With DD-PBE0 on HSE06 geometries, we obtain for the Zr_Hf-Sc_Hf associate in monoclinic HfO2 [P21/c] (charge 0, spin 1/2, about C1 symmetry, nucleus: O with 3 Hf at 2.04 to 2.18 Å, 2.71 Å from the atom with the most spin) a ¹⁷O hyperfine coupling (Axx + Ayy + Azz)/3 of -9.96 MHz, an anisotropic ¹⁷O hyperfine coupling constant b (A∥ = a + 2b) of -9.76 MHz and a local spin population from Voronoi analysis of 0.056 electrons. With r²SCAN on HSE06 geometries, we obtain for the Y_Zr-La_Zr associate in monoclinic ZrO2 (charge -1, spin 1/2, about C1 symmetry, nucleus: O with 1 Zr at 2.08 Å, 1 O at 2.14 Å, 1 Y at 2.17 Å and 1 La at 2.31 Å, with the most spin) (remark: this charge is never the stable one; in a test radical the isotropic part was over 25% off the all-electron value) a ¹⁷O hyperfine coupling (Axx + Ayy + Azz)/3 of -78.5 MHz and an anisotropic ¹⁷O hyperfine coupling constant b (A∥ = a + 2b) of -82.5 MHz. With DD-PBE0 on HSE06 geometries, we obtain for the Zr_Al-C_Al associate in alpha-Al2O3 (charge -1, spin 1/2, about C1 symmetry, nucleus: O with 3 Al at 1.76 to 1.84 Å, 2.49 Å from the atom with the most spin) (remark: this charge is never the stable one) a ¹⁷O hyperfine coupling (Axx + Ayy + Azz)/3 of -40.9 MHz, an anisotropic ¹⁷O hyperfine coupling constant b (A∥ = a + 2b) of -7.06 MHz, a quadrupolar coupling constant χ of oxygen-17 of 2.68 MHz and a local spin population from Voronoi analysis of 0.044 electrons.